Computed values

| Crystal | Space group | Method | Remark | net magnetization [μB/atom] |
|---|---|---|---|---|
| Mg$_{2}$NbN$_{3}$ | C2/c | DFT (r2SCAN) | - | 0.0 |
| Ag$_{8}$Ta$_{3}$Nb$_{4}$AsO$_{24}$ | I4/mmm | hybrid DFT (HSE06) | - | 0.0 |
| SrH(OH) | P4/nmm | hybrid DFT (HSE06) | - | 0.0 |
| CaAg$_{2}$Bi$_{2}$ | P4/nmm | r²SCAN+rVV10 | - | 0.0 |
| Ca$_{15}$Bi$_{32}$MgO$_{64}$ | C2/m | r²SCAN+rVV10 | - | 0.0 |
| Ba$_{2}$Sr$_{6}$Ni | Fm-3m | DFT (PBEsol) | - | 0.0 |
| FeGa$_{2}$Se$_{4}$ | I-4 | DFT (r2SCAN) | - | 0.0 |
| MnP-type iridium monosilicide | - | DFT-LDA | - | 0.0 |
| CaIrBe | P4/nmm | r²SCAN+rVV10 | the magnetic order is undecided | 0.0 |
| CuPdF4 | C2/m | DFT (r2SCAN) | the magnetic order is undecided | 0.2 |
| TaFe$_{2}$B$_{2}$ | Pmc2$_{1}$ | DFT (r2SCAN) | - | 0.0 |
| La8CrV7O32 | P1 | hybrid DFT (HSE06) | the magnetic order is undecided | 0.0 |
| CuCd$_{2}$GaTe$_{4}$ | I-4 | r²SCANh | - | 0.0 |
| Y$_{7}$TiNb$_{8}$O$_{32}$ | C2 | r²SCANh | the magnetic order is undecided | 0.0 |
| Sr3Ga2O6 | R-3c | hybrid DFT (HSE06) | - | 0.0 |
| Na2Au5Sn3 | P-4m2 | DFT (r2SCAN) | - | 0.0 |